DFT results

Task: estimate the HSE06 hybrid DFT result for a near-interface Ga vacancy, SiO₂ on (1-100) GaN (at a depth of 0.6 Å in the GaN from interface 2, with 3 N + 1 O as nearest neighbors) (remark: one site in one model; a metastable level; a nearby site is lower; a lower state of another sort isn't counted; includes a wider rearrangement of the stack; not converged with the cell's size; this method missed its lab check).
Answer: transition level above valence band of GaN (-1/-2) 2.97 eV, transition level below conduction band of GaN (-1/-2) 0.24 eV, transition level above valence band of amorphous SiO2 (-1/-2) 4.24 eV and transition level below conduction band of amorphous SiO2 (-1/-2) 3.23 eV

Task: estimate the TASK result for a near-interface Ga vacancy, HfO₂ on (0001) GaN (d = 3.5 Å from interface 1 into GaN, (0001) Ga-face of GaN abutting HfO₂, NN: 4 N) (remark: one site in one model; a metastable level in HSE06; the same calculation in HSE06 missed its lab check).
Answer: transition level above valence band of GaN (-1/-2) 0.97 eV

Task: estimate the r2SCAN meta-GGA result for H_i near the Si₃N₄/GaN interface, both polar faces of GaN (interface 2: Si₃N₄ on the (000-1) N-terminated face of GaN, site 2.5 Å into the GaN, bonded to 1 N at q = +1, to 2 Ga at q = -1) (remark: one site in one model; one charge is only metastable; the H stays a proton, with its electrons on the stack's own atoms; the same calculation in HSE06 missed its lab check).
Answer: transition level above valence band of GaN (+1/0) 2.75 eV

Task: estimate the TASK result for interstitial H in the near-interface region of the Al₂SiO₅/GaN(0001) system (a-Al₂SiO₅ on Ga-face GaN(0001), interface 1, 1.8 Å into the a-Al₂SiO₅, 1 O neighbours for q = +1, 1 Si for q = -1) (remark: one site in one model; one charge is only metastable; the H stays a proton, with its electrons on the stack's own atoms; its depth differs with its charge; the same calculation in HSE06 missed its lab check).
Answer: transition level above valence band of GaN (+1/0) 4.33 eV